Simulation summary

* ordered Hf0.5Zr0.5O2 (Pc), La–C defect pair (LaHf–CO), polar orthorhombic phase, Hf and Zr in alternate (001) planes, charge 0, spin 1/2, on the O site with 2 Hf and 2 Zr at a mean 2.19 Å, about C1 symmetry, nucleus: Zr with 6 O at 2.05 to 2.18 Å and 1 C at 2.59 Å, 2.59 Å from the atom with the most spin: DD-PBE0 on HSE06 geometries (remark: this charge is never the stable one) ⁹¹Zr quadrupole coupling constant CQ -26.7 MHz, Voronoi spin population of the atom 0.076 electrons
* amorphous In-Ga-Zn oxide (In:Ga:Zn = 1:4:1), O atom (bonded to 1 In and 2 Ga; 2.73 Å from the defect) at interstitial H (charge +1; as a hydroxyl; nearest metals Ga at 2.3 Å, In at 2.5 Å, In at 2.5 Å, Ga at 2.6 Å and Ga at 2.8 Å): LAK on r²SCAN geometries (remark: such values missed their lab check; a learned potential made the glass) ¹⁷O quadrupolar coupling constant C_Q 6.25 MHz
* Zn2SnO4 (P4122) with Ti/(Ti+Sn) = 6.25% (7.7×10²⁰ cm⁻³), periodic charge-neutral doping, pristine r2SCAN lattice constants, SOC not included: TASK on r²SCAN geometries (remark: not checked against measurements) average energy of the second-lowest Ti d state in the conduction band above the valence-band edge 6.06 eV, lower edge of the second-lowest Ti d resonance in the conduction band relative to the valence band maximum 5.87 eV, second-lowest Ti d CB-level top, E − E_VBM 6.37 eV, percent occupancy of the second-lowest Ti d resonant level in the conduction band 0.0 %, share on Ti of the second-lowest Ti d level in the conduction band 42 %
* 8-formula-unit BaTiO3 perovskite supercell with 4 Sr substituted for Ba and 4 Hf for Ti, single quasi-random supercell, zero stress: r²SCAN+rVV10 (remark: not checked against measurements) formation energy relative to 0.5 perovskite BaTiO3 + 0.5 perovskite SrHfO3 39.0 meV per formula unit
* C (carbon) (Fd-3m), Mg-vacancy complex (VC–MgC), charge -3, spin 1/2, about Ci symmetry, nucleus: C with 4 C at 1.53 to 1.55 Å, 3.86 Å from the atom with the most spin, mean of 2 alike: PBEsol on HSE06 geometries (remark: not a gapped ground state in this method) A_iso(¹³C) 6.17 MHz, anisotropic ¹³C HFC A_aniso (A∥ = A_iso + 2A_aniso) 1.24 MHz, Voronoi spin population of the atom 0.009 electrons
* Cu substituting for one Ti atom at a depth of 5.1 Å in Si/Ti-terminated Ti5Si3(0001): r²SCAN+rVV10 on rescaled rev-vdW-DF2 geometries (remark: the same calculation in rev-vdW-DF2 missed its lab check on pure metals; the slab may have a lower magnetic state) E_f(Cu_Ti) with respect to solid Cu and Ti 2.13 eV
* gaseous AlMe(NEtMe), name: (ethylmethylamido)(methyl)aluminium: binary-encounter-Bethe (BEB) theory on G0W0 levels//ωB97X-D3(BJ) (remark: this method missed its lab check) maximum of the total ionization cross section σ_ion(E) for electron collisions 18.4 Å²
* monoclinic hafnia (P21/c), Sr substituting for Hf (SrHf), charge -1, spin 1/2, about C1 symmetry, nucleus: Hf with 7 O at 1.97 to 2.30 Å, 2.09 Å from the atom with the most spin: r²SCAN on HSE06 geometries (remark: this charge is never the stable one; the isotropic part lacks core polarization) Hf-177 isotropic HFCC -19.8 MHz, axial part (A∥ − A_iso)/2 of the ¹⁷⁷Hf hyperfine tensor -1.04 MHz